DFT results

NaSbO3 (Cmcm)
functional: optB88-vdW
remark: doubtful
hole mass (harmonic mean over directions): 1.604 m_e

K2InH5 (P4/mmm)
functional: r2SCAN
hole mass (harmonic mean over directions): 0.755 m_e
shear modulus (Hill average): 10.82 GPa
Young's modulus (Hill average): 26.99 GPa
elastic constant C11: 34.93 GPa
elastic constant C12: 1.14 GPa